First-principles data

Formula  Space group  System  Method  Remark  Result  experiment
ordered AlP0.75As0.25(11-20) surface  P3m1, No. 156  9.7 Å film  r²SCAN  -  calculated smallest direct gap 2.211 eV  -
Co3NiCu2  P-6m2  (11-20) surface, 6.2 Å film  PBEsol  -  density of states within about 0.2 eV of the Fermi level 1.037 states/eV per atom; spin polarisation near the Fermi level -66.26 %; largest spin moment on one atom 1.918 μB  -
FeMg2BaH8(10-10) surface  P-3m1, No. 164  3.9 Å film  HISS  -  ionization energy 5.67 eV  -
CuNb2CS2(11-20) surface  P3m1, No. 156  8.3 Å film  r²SCAN  doubtful: it includes the strain energy of another functional's geometry  surface energy 1.43 J/m²  -
Ga2Ba6O  P2_1/c, No. 14  point defect La_{Ba} (site 1 of 3), 1 in 24  r²SCAN+SOC  doubtful: it includes the strain energy of another functional's geometry  substitution energy -0.22 eV  -
InCa5Si2  Fmmm, No. 69  point defect V_{In}⁰, 32-atom cell, from the pure elements  PET-OMAD-S (machine-learned potential)  -  formation energy 1.39 eV  -
InScTe2  R3m, No. 160  -  MACE-MPA-0 (machine-learned potential)  -  volume 31.4 Å³ per atom  -
rhombohedral TiBaO3  -  point defect Ca_{Ba}, 1 in 9  BEEF-vdW  -  calculated widest gap near the Fermi level 2.471 eV; calculated gap between filled and empty levels 2.471 eV  undoped TiBaO3 (tetragonal, P4mm): band gap = 3.2 eV (approximate)
CdZnSn2As4  I-4  Al substituting for Zn, 1 in 5  r²SCAN  -  lattice constant a 6.004 Å; lattice constant c 11.99 Å; mean distance from the doped site to its 4 nearest neighbours 2.489 Å; change in volume per atom 0.904 %  -
Hf3Ti3C2N4  P4mm  Se substituting for N (site 3 of 4), 1 in 16  vdW-DF2  -  density of states within about 0.4 eV of the Fermi level 0.274 states/eV per atom  -
cubic SnCs2Br6  -  -  PBEsol  doubtful  mean electronic relative permittivity 3.640; long-wavelength refractive index (mean over directions) 1.908  -
Co2Fe6N(101) surface  I4/mmm, No. 139  16.5 Å film  HSE06  doubtful: it includes the strain energy of another functional's geometry  surface energy 2.10 J/m²  -
CoZrMg  Cmcm, No. 63  point defect V_{Zr}⁰, 36-atom cell  HSE12s  doubtful  net spin moment of the cell 12.43 μB  -
HfO2  P42/nmc  V substituting for Hf, 6.25% V  PBEsol  -  net spin moment of the cell 1 μB; largest spin moment on one atom 0.781 μB  -
CoTiSi  P-62m, No. 189  point defect Ag_{Ti}, 1 in 9  r²SCAN+SOC  doubtful: the average over energy may be far from the value at the Fermi level itself, and can even change the other way  density of states within about 0.4 eV of the Fermi level 0.651 states/eV per atom  -
Sr2OsO6  P-3  -  B1WC  -  calculated widest gap near the Fermi level 1.939 eV; calculated gap between filled and empty levels 1.939 eV  -